Computed values

Within PBEsol, interstitial B at the coincidence interface of Si-terminated NiSi2(111) with Ti-terminated TiN(111) (one solute atom per 0.88 nm², matched at 7:12 surface cells, rotated by 10.9°, TiN strained by -2.8% and -2.8%) (remark: the same calculation in r2SCAN missed its lab check; an idealized interface, with no sites tried inside the TiN; the conductor would break within itself first; a host atom has crossed to the other face) is found to have a Rice-Wang strengthening energy per solute atom (positive = strengthening, negative = embrittling), solute remaining on the NiSi2 surface of 0.46 eV.
Within rev-vdW-DF2, C2H4 adsorbed on Ru(10-11) (remark: this method missed its lab check on binding energies) is found to have an adsorption Gibbs free energy ΔG_ads(T, p) at T = 200 °C and p = 10 Pa, harmonic approximation of -0.45 eV, an adsorption Gibbs free energy ΔG_ads(T, p) at T = 300 °C and p = 10 Pa, harmonic approximation of -0.19 eV and an adsorption Gibbs free energy ΔG_ads(T, p) at T = 400 °C and p = 10 Pa, harmonic approximation of 0.06 eV.
the sublimation 1/2 Al2(NEt2)2H4(s) → AlC4H12N(g) (molecular crystal, space group P21/c, 2 formula units per primitive cell) was studied in rev-vdW-DF2 (remark: this method missed its lab check on differences between like compounds; probably too high, as the crystal has no thermal expansion or disorder; a very soft mode may overstate the entropy and pressure), where its entropy of sublimation at 298 K and 1 bar equals 209 J/(mol K).
A Si atom (bonded to 3 C at 1.82 to 1.92 Å; 0.0 Å from the defect's centre; 0.8 Å into the 4H-SiC from the interface) at a Si dangling bond (backed by three C) (charge 0; spin moment 1 μB; 0.8 Å into the 4H-SiC from the interface) in a stack of SiO2 on 4H-SiC(11-20) was studied in HSE06 (remark: one small model of the interface), where its ground-state IAO charge of Si equals 0.81 e.